{"formula": "Hg3AsCl3", "sg": "#6", "xc": "revTPSS", "orientationally averaged effective hole mass (harmonic average) [m_0]": 0.136}
{"formula": "C20H8N2S4", "sg": "#4", "case": "at p = 1.5 GPa", "xc": "r²SCAN+D3(BJ)", "remark": "doubtful", "orientationally averaged effective hole mass (harmonic average) [m_0]": 1.692}
{"formula": "P2WO6", "sg": "#12", "xc": "DFT (PBEsol)", "remark": "doubtful", "orientationally averaged effective hole mass (harmonic average) [m_0]": 2.100}
{"formula": "strontium aluminum niobate (Sr2AlNbO6)", "sg": "#123", "xc": "mBJ", "orientationally averaged effective hole mass (harmonic average) [m_0]": 1.473}
{"formula": "C12H6Te6", "sg": "#15", "xc": "r²SCAN+D3(BJ)-ATM+SOC", "orientationally averaged effective hole mass (harmonic average) [m_0]": 0.944}
{"formula": "cubic calcium metasilicate perovskite", "sg": "#221", "case": "biaxial ε_∥ = -2.25%, (001) plane", "xc": "AM05", "remark": "doubtful", "orientationally averaged effective hole mass (harmonic average) [m_0]": 0.870}
{"formula": "Pb3Mg2Se2Te3", "sg": "#160", "xc": "r2SCAN meta-GGA", "orientationally averaged effective hole mass (harmonic average) [m_0]": 0.226}
{"formula": "MgCd4Zn2Te7", "sg": "#44", "case": "+1% uniaxial deformation along [100]", "xc": "DFT (PBEsol)", "orientationally averaged effective hole mass (harmonic average) [m_0]": 0.198, "elastic strain energy [meV per atom]": 0.388, "applied uniaxial stress (σ > 0 for tension) [GPa]": 0.437}
{"formula": "In2WO6", "sg": "#12", "case": "lattice parameters set to Bi2WO6 values", "xc": "r2SCAN meta-GGA", "remark": "doubtful", "orientationally averaged effective hole mass (harmonic average) [m_0]": 2.721}
{"formula": "ε-Bi2O3", "sg": "Pccn", "case": "-2.4% biaxial strain in the (001) plane", "xc": "DFT (PBEsol)", "orientationally averaged effective hole mass (harmonic average) [m_0]": 0.710, "elastic strain energy [meV per atom]": 7.145, "⟨σ_∥⟩ (tension positive) [GPa]": -2.497}
{"formula": "TlHCl2", "sg": "P21/m", "xc": "vdW-DF-cx", "remark": "doubtful: it relaxed to a cell whose proportions differ from the given one's by over 8%", "orientationally averaged effective hole mass (harmonic average) [m_0]": 1.035, "isotropic shear modulus μ (Hill approximation) [GPa]": 3.11, "Hill-averaged Young's modulus [GPa]": 8.14, "Hill-averaged Poisson ratio": 0.308}
{"formula": "strontium selenide (SrSe)", "sg": "#221", "case": "lattice parameters set to BaSe values", "xc": "WC", "orientationally averaged effective hole mass (harmonic average) [m_0]": 0.386}